First-principles data

Within r²SCAN, a neutral Y-on-Pd antisite (next to 8 Au and 4 Pd) in YPd3Au4 [C2/m] (32-atom cell, from the pure elements) is found to have an E_form of -2.50 eV.

Within GGA-PBEsol, a V_Ba[0] center in langasite-type Ba3Fe3Si2TaO14 (46-atom cell) (remark: not the ground state; doubtful: the cell isn't fully relaxed) is found to have a net magnetic moment of the simulation cell (spin only) of 28 μB and a maximum spin magnetic moment on a single atom of 3.665 μB.

A 2D sheet of InTaOBr4 [C2, #5] (4 layers) was studied in LDA, where its CBM depth below vacuum equals 5.45 eV.

Within GGA-PBEsol, the (110) surface plane of RhGaSb (rhodium gallium antimonide) [F-43m, #216] (4.3 Å film) is found to have an electronic density of states near the Fermi level (within about 0.2 eV) of 0.692 states/eV per atom.

The (110) surface plane of Zr-Pt-Pd-In compound ZrPtPdIn [F-43m, #216] (6.9 Å film) was studied in GGA-PBEsol, where its work function φ equals 4.16 eV.

Within r²SCAN+D3(BJ), Ca4BiSb3Se8F4 [I4mm, #107] is found to have an average volume per atom of 22.6 Å^3/atom.

Within HSE, the Mg-La-Al compound MgLa3Al2 [P-3m1, #164] is found to have an electronic density of states near the Fermi level (within about 0.4 eV) of 0.545 states/eV per atom.

A Ga_Pt center (site 3 of 4) in TiPt4Pd3Si8 (titanium platinum palladium silicide) [Pm, #6] (1 in 8) was studied in PET-OMat-S (machine-learned potential), where its ΔE_sub equals 2.13 eV.

A neutral F interstitial in Cr3GaHfSe8 [R3m] (26-atom cell) was studied in r²SCAN (remark: doubtful: the moment doesn't fit the electron count, so bands are partly filled on this k-mesh), where its net magnetic moment of the simulation cell (spin only) equals 18.76 μB and its maximum spin magnetic moment on a single atom equals 3.064 μB.

Within PET-OMat-S (machine-learned potential), BaAu3Si [I4mm] is found to have an average volume per atom of 23.1 Å^3/atom.

Within TM, the (010) surface of ZnSnPSb [Cc] (12.7 Å film) is found to have a VBM depth below vacuum of 4.81 eV.

The (0001) surface of Ca3Sn [P63/mmc] (11.1 Å film) was studied in mBEEF, where its work function φ equals 3.19 eV.